Simulation summary

| compound | system | theory | remark | result |
|---|---|---|---|---|
| amorphous mixed oxide of indium, gallium and zinc in the atomic proportions 3:1:1 | O atom (bonded to 2 In, 1 Ga and 1 Zn; 3.60 Å from the defect) at an O vacancy (charge +2; the missing O was bonded to 1 In and 2 Ga; nearest metals Ga at 2.1 Å, Ga at 2.2 Å, In at 2.8 Å, In at 3.4 Å and In at 3.5 Å) | r2SCAN | such values missed their lab check; a learned potential made the glass | nuclear quadrupole coupling constant C_Q of ¹⁷O 3.74 MHz; electric-field-gradient (EFG) asymmetry η 0.43 |
| amorphous In-Ga-Zn oxide (In:Ga:Zn = 1:3:6) | O atom (bonded to 1 In, 1 Ga and 2 Zn; 3.32 Å from the defect) at an O vacancy holding two H (charge 0; as two H on metals; the missing O was bonded to 4 Zn; nearest metals Zn at 1.8 Å, Zn at 2.1 Å, Zn at 2.4 Å, Zn at 2.8 Å and Ga at 3.4 Å) | LAK on r²SCAN geometries | such values missed their lab check; a learned potential made the glass | nuclear quadrupole coupling constant C_Q of ¹⁷O -3.31 MHz |